formula, space group, system, functional, remark, lowest stable charge [e]
h-BN, P63/mmc, interstitial W, r²SCAN+rVV10 with HSE06 band edges, a lower state may be missing, 0.00
B3 aluminum arsenide, -, Mg in an interstitial position, HSE, a further charge may be stable; a lower state may be missing; the guest may have taken a host atom's site; this method missed its lab check, 0.00
rhombohedral aluminium fluoride, -, O in an interstitial position, DD-RSH-CAM, a lower state may be missing; the guest may have taken a host atom's site; this method missed its lab check, -2
boron carbide, Cm, "P dopant on a C site, on the 2a site with 6 B neighbours at a mean 1.74 Å", DD-RSH-CAM, a charge may not be stable; this method missed its lab check, -3
ferroelectric lithium tantalate, -, Mo in an interstitial position, HSE, a lower state may be missing; a further charge may be stable; this method missed its lab check, 0.00
A-lanthana, -, Rh dopant on a La site, r²SCAN with HSE06 band edges, -, -4
cubic cadmium sulphide, F-43m, Si in an interstitial position, r²SCAN with HSE06 band edges, a lower state may be missing; a further charge may be stable, 0.00
3C-silicon carbide, -, Ge dopant on a C site, HSE, -, 0.00